First-principles data

1. Au2CuPdIn3Sn (Pmm2), 1 + 1 superlattice: GGA-PBE volume 20.4 Å³ per atom